DFT results

We ran MACE-MPA-0+D3(BJ) (machine-learned potential) on NaLiTaNbO$_{6}$ [R3, no. 146] (uniaxially strained by +2.4% along [0001]) and found that its strain energy per atom is 2.147 meV/atom and its uniaxial tensile stress (negative in compression) is 2.244 GPa.
When HfZrN$_{2}$ [P$\bar{6}$m2, no. 187] (ε = +1% along [1$\bar{1}$00], all other strain components zero) is calculated with PET-OMAD-S (machine-learned potential), the strain energy per atom is 1.567 meV/atom and the uniaxial tensile stress (negative in compression) is 4.263 GPa.
We ran PET-MAD-S 1.6 (machine-learned potential) on ZrCuHg$_{2}$ [F$\bar{4}$3m, no. 216] ((001) in-plane biaxial strain of +1%) and found that its strain energy per atom is 0.666 meV/atom and its mean in-plane stress σ$_{∥}$ (positive = tensile) is 0.543 GPa.
We ran MACE-MPA-0 (machine-learned potential) on ScNbO4 [Cmmm] (+0.75% uniaxial strain along [100]) and found that its strain energy per atom is 0.833 meV/atom and its uniaxial tensile stress (negative in compression) is 2.891 GPa.